Task: estimate the rSCAN result for LaTe (No. 225) (keeping the LaSe lattice).
Answer: calculated band gap 0.00 eV
In experiments on unstrained LaTe (NaCl type, Fm-3m), the band gap is 0 eV (a metal, no gap).

Q: What does PBEsol give for Li3Bi (No. 194) (uniaxial strain ∥ [11-20]: +2.4%, transverse dimensions constant)?
A: The calculated band gap is 0.35 eV.
In the lab, unstrained Li3Bi (Fm-3m) shows a band gap of 0.7 eV (thermal gap).

Q: What does PBEsol give for Co6ZnGeC2 (No. 123) (+0.8% isotropic strain within the (001) plane)?
A: The calculated band gap is 0.00 eV.

Task: estimate the revPBE+D3(BJ) result for 6H-SiC (P63mc) (started as P63mc (form 1)).
Answer: calculated band gap 2.07 eV
Experimentally, it has a band gap of 3.0 eV (6H, 300 K).